First-principles data

Q: What does r2SCAN+rVV10 give for a neutral missing Ag atom in AlZn2AgTe4 (I-42m, #121)?
A: The M_tot(with vacancy) − M_tot(pristine) is 0.00 μB.

Task: estimate the DFT (r2SCAN) result for a neutral missing O atom in TaLiO2 (P63/mmc, #194).
Answer: M_tot(with vacancy) − M_tot(pristine) 0.00 μB

Q: What does DFT (r2SCAN) give for a neutral missing Te atom in MgNa2GeTe4 (I-42m, #121)?
A: The M_tot(with vacancy) − M_tot(pristine) is 0.00 μB.

Task: estimate the r2SCAN+rVV10 result for a neutral Te vacancy in InAlTe2 (I4/mcm).
Answer: M_tot(with vacancy) − M_tot(pristine) 0.00 μB